Computed values

CH₃NCH₂ adsorbed on Al-terminated γ-TiAl(110) by rev-vdW-DF2 (remark: this method missed its lab check) => adsorbate binding energy (negative = attractive) -1.55 eV, ΔE_form with CH₄, NH₃ and H₂ gases as the energy reference 1.56 eV
pristine (001) facet of C54-type TiSi₂, surface Ti atom (bonded to H and 8 Si; level with the adsorbate-free surface's top heavy atom) beside reacted HBr (split into Br (on Ti) and H (on Si and Ti)), at a coverage of 0.64/nm² by RPBE ΔSCF on r2SCAN+rVV10 geometries (remark: its lab check passed, but had no case like this; the thin slab distorts; the surface is metastable, as it has a lower form; its calibration, in a metal, may not carry over; other products may be lower) => Ti 2p3/2 binding energy (referenced to the Fermi level, calibrated to one measured line) 453.87 eV
IGZO (R3m, #160), Fe at an interstitial site, ordered configuration, +3 charge state, 5 unpaired spins by HSE06 => 5th to 6th shortest Fe–O interatomic distance 2.28 Å, bond-stretching force constant k between Fe and its 5th through 6th closest O atoms -1.5 eV/Å², Fe-Zn bond length (3 nearest Zn atoms) 2.46 Å, Fe–Zn stretching force constant for the 3 nearest Zn neighbors 6.6 eV/Å²
Mo(110), with half a layer of O in threefold hollows (2×1), surface Mo atom (bonded to O and 10 Mo, and to O of the adsorbate; 1.1 Å below the adsorbate-free surface's top heavy atom; one of 2 alike) beside intact adsorbed Hf(OMe)4, coverage 0.89 per nm² by RPBE ΔSCF on r2SCAN+rVV10 geometries (remark: its lab check passed, but had no case like this) => Mo 3d5/2 binding energy (referenced to the Fermi level, calibrated to one measured line) 228.11 eV, Mo 3d5/2 core-level shift with respect to the substrate line 0.22 eV